At the r2SCAN level, hexagonal diamond Si (ε_biax = +1.2% in the (0001) plane) shows an E_strained − E_unstrained of 4.264 meV per atom and a direction-averaged in-plane stress σ_ip (positive for tension) of 2.767 GPa. According to Stillinger-Weber (force field), Cd4HgSe5 [P3m1] (+2.4% biaxial strain in the (0001) plane, other dimensions held) has an E_strained − E_unstrained of 12.32 meV per atom and a direction-averaged in-plane stress σ_ip (positive for tension) of 2.837 GPa. At the PBEsol level, ordered SrHf₀.₅Ti₀.₅O₃ [No. 83] (-0.5% uniaxial deformation along [001]) shows an E_strained − E_unstrained of 0.322 meV per atom and a stress along the uniaxial loading direction (positive for tension) of -1.529 GPa. According to PBE, a 2D form of CaH₂O₂ (biaxial strain ε_∥ = +3%) has an E_strained − E_unstrained of 6.651 meV per atom and an average in-plane stress σ_2D (+ tensile, − compressive) of 1.676 N/m. At the PBE+D3(BJ) level, Mo₃S₆Se₂Ta [No. 6] (+2% biaxial strain in (001), no Poisson relaxation) shows an E_strained − E_unstrained of 10.75 meV per atom and a direction-averaged in-plane stress σ_ip (positive for tension) of 4.755 GPa. According to LDA, Pb2GeSe3 [P-3m1] (+3.6% shear strain between [0001] and [1-100]) has an E_strained − E_unstrained of 5.785 meV per atom and a τ_shear of 2.037 GPa. According to rigid-ion Morse (force field), ordered Mg₀.₅Zn₀.₅O [No. 160] (ε_biax = -1.5% in the (101̄0) plane) has an E_strained − E_unstrained of 2.700 meV per atom and a direction-averaged in-plane stress σ_ip (positive for tension) of -2.393 GPa. At the rigid-ion Morse (force field) level, O₂Zr [No. 137] (-1% uniaxial deformation along [100]) (remark: doubtful: this method may have relaxed the cell to another structure than the given one) shows an E_strained − E_unstrained of 1.200 meV per atom and a stress along the uniaxial loading direction (positive for tension) of -3.555 GPa. According to PET-OMat-S (machine-learned potential), a sheet of GeSe (+0.75% biaxial strain in its plane) has an E_strained − E_unstrained of 0.721 meV per atom and an average in-plane stress σ_2D (+ tensile, − compressive) of 0.348 N/m. According to MACE-MPA-0+D3(BJ) (machine-learned potential), Al₂N₅Sc₂Y [No. 160] (ε_biax = +1.5% in the (101̄0) plane) has an E_strained − E_unstrained of 6.083 meV per atom and a direction-averaged in-plane stress σ_ip (positive for tension) of 5.942 GPa. At the MACE-MPA-0 (machine-learned potential) level, Ba₂HfO₆Ru [No. 225] (-0.75% uniaxial deformation along [001]) shows an E_strained − E_unstrained of 0.591 meV per atom and a stress along the uniaxial loading direction (positive for tension) of -1.805 GPa. At the PW91 level, ordered Sn₀.₅Ge₀.₅Te [No. 8] (strained +1.2% in shear between [001] and [010]) shows an E_strained − E_unstrained of 0.425 meV per atom and a τ_shear of 0.370 GPa. According to LDA, Cu₄S₄Ti [No. 121] (-4.5% biaxial strain in (001), no Poisson relaxation) has an E_strained − E_unstrained of 51.60 meV per atom and a direction-averaged in-plane stress σ_ip (positive for tension) of -12.46 GPa. At the r2SCAN level, zincblende GaSb [No. 216] (ε_biax = +2% in the (001) plane) shows an E_strained − E_unstrained of 5.939 meV per atom and a direction-averaged in-plane stress σ_ip (positive for tension) of 1.733 GPa. At the Stillinger-Weber (force field) level, ordered Cd₀.₇₅Zn₀.₂₅Se [No. 4] (+1.5% strain along [001], no Poisson relaxation) shows an E_strained − E_unstrained of 1.813 meV per atom and a stress along the uniaxial loading direction (positive for tension) of 1.472 GPa. At the PBEsol level, Al₄Ni₁₅Ti [No. 123] (ε_biax = +0.75% in the (110) plane) shows an E_strained − E_unstrained of 1.428 meV per atom and a direction-averaged in-plane stress σ_ip (positive for tension) of 2.864 GPa. According to TPSS, NaCl-type SeYb (+3% biaxial strain in (001), no Poisson relaxation) (remark: 4f levels left out) has an E_strained − E_unstrained of 19.08 meV per atom and a direction-averaged in-plane stress σ_ip (positive for tension) of 4.095 GPa. According to PBE, ordered Sn₀.₂₅Si₀.₂₅Ge₀.₅ [No. 115] (+3.6% uniaxial deformation along [001]) has an E_strained − E_unstrained of 7.051 meV per atom and a stress along the uniaxial loading direction (positive for tension) of 2.357 GPa. At the LDA level, PbS₅Sn₄ [No. 139] (+2% strain along [110], no Poisson relaxation) shows an E_strained − E_unstrained of 4.760 meV per atom and a stress along the uniaxial loading direction (positive for tension) of 3.042 GPa. According to PBEsol, Fe₂Mn [No. 164] (ε_biax = -1% in the (0001) plane) (remark: doubtful) has an E_strained − E_unstrained of 3.407 meV per atom. According to PET-MAD-S 1.6 (machine-learned potential), Ta2PbSiGe4 [P-42m] (-1% biaxial strain in the (001) plane) has an E_strained − E_unstrained of 0.889 meV per atom and a direction-averaged in-plane stress σ_ip (positive for tension) of -0.520 GPa. According to r2SCAN, GeO₆Si₂ [No. 5] (ε_biax = +1% in the (001) plane) has an E_strained − E_unstrained of 0.355 meV per atom and a direction-averaged in-plane stress σ_ip (positive for tension) of 0.843 GPa. At the MACE-MPA-0 (machine-learned potential) level, GaMo₃SnZr₃ [No. 146] (+2.25% uniaxial deformation along [11̄00]) shows an E_strained − E_unstrained of 4.710 meV per atom and a stress along the uniaxial loading direction (positive for tension) of 3.650 GPa. At the MACE-MPA-0+D3(BJ) (machine-learned potential) level, 8H-CSi [No. 186] (+0.75% uniaxial deformation along [112̄0]) shows an E_strained − E_unstrained of 0.732 meV per atom and a stress along the uniaxial loading direction (positive for tension) of 3.014 GPa. According to MACE-MPA-0 (machine-learned potential), HfO₆RuSr₂ [No. 87] (ε_biax = +2% in the (100) plane) has an E_strained − E_unstrained of 8.461 meV per atom and a direction-averaged in-plane stress σ_ip (positive for tension) of 5.033 GPa. At the MACE-MPA-0+D3(BJ) (machine-learned potential) level, Bi₂O₆PbTi [No. 146] (ε_biax = +2% in the (0001) plane) shows an E_strained − E_unstrained of 7.408 meV per atom and a direction-averaged in-plane stress σ_ip (positive for tension) of 4.033 GPa. At the MACE-MPA-0 (machine-learned potential) level, ordered In₀.₅Al₀.₅N [No. 156] (+3% uniaxial deformation along [0001]) shows an E_strained − E_unstrained of 8.885 meV per atom and a stress along the uniaxial loading direction (positive for tension) of 7.388 GPa. At the PBE level, Ba₃O₉SnTi₂ [No. 65] (strained +2.25% in shear between [010] and [100]) shows an E_strained − E_unstrained of 1.855 meV per atom and a τ_shear of 1.973 GPa. According to LDA, Br₄TlY [No. 65] (+1.5% uniaxial deformation along [001]) has an E_strained − E_unstrained of 0.608 meV per atom and a stress along the uniaxial loading direction (positive for tension) of 0.402 GPa. At the PET-OMat-S (machine-learned potential) level, ordered BeIr₂Ga₀.₅Al₀.₅ [No. 166] (ε_biax = -0.8% in the (0001) plane) shows an E_strained − E_unstrained of 1.913 meV per atom and a direction-averaged in-plane stress σ_ip (positive for tension) of -3.070 GPa. At the SevenNet-0 (machine-learned potential) level, YMn2O4 [C2/c] (-1% biaxial strain in the (001) plane) (remark: not the ground state) shows an E_strained − E_unstrained of 1.493 meV per atom and a direction-averaged in-plane stress σ_ip (positive for tension) of -1.794 GPa. At the PBEsol level, a sheet of Sb4S3SeTe2 (+4% uniaxial strain along a shortest lattice vector, other dimensions held) shows an E_strained − E_unstrained of 9.387 meV per atom and a uniaxial stress (tension positive) of 2.618 N/m.